formula & symmetry & functional & remark & formation energy [eV/atom] \\
\hline
VCo3Al2 & P4/mmm & mBEEF & doubtful: it includes the strain energy of another functional's geometry & -0.55 \\
W2CuAl & Pmmm & PET-OMAD-S (machine-learned potential) & - & 0.19 \\
Ag$_{3}$VO$_{4}$ (silver orthovanadate) & Imm2, orthorhombic & GGA-PBEsol & - & -0.88 \\
LiTlI$_{2}$ & Cmcm, orthorhombic & GGA-PBEsol & - & -1.03 \\
CsBiTe$_{2}$ & R-3m, rhombohedral & r²SCAN & - & -0.74 \\
Ag$_{2}$Cu$_{2}$InSn & I4mm, tetragonal & MACE-MPA-0 (machine-learned potential) & - & 0.05 \\
MgPb$_{3}$S$_{4}$ & C2/m, monoclinic & r²SCAN & - & -0.90 \\
BaMgS$_{2}$ & Cmcm, orthorhombic & r²SCAN & - & -2.05 \\
HfPd$_{6}$Cd & P4/mmm, tetragonal & HSE & - & -0.76 \\
TaMo2WN4 & Amm2 & HSE & - & -0.48 \\
Pb4Ge3Si3 & Imm2 & GGA-PBEsol & - & 0.32 \\
LiRbKAs & F-43m, cubic & AM05 & - & -0.16 \\
SrSiP & P4/nmm, tetragonal & RPA@r2SCAN & doubtful: it includes the strain energy of another functional's geometry & -0.61 \\
Ba3Ti2O6 & I4/mmm & MS-B86bl & doubtful: it includes the strain energy of another functional's geometry & -2.75 \\
NbVP & P-62m, hexagonal & r²SCAN & - & -0.96 \\
ScTeBr & C2/m, monoclinic & BEEF-vdW & - & -1.45 \\